Within r2SCAN+rVV10, the (011) surface of BaSiH2 (space group Pnma) is found to have a surface energy γ of 0.74 J/m^2.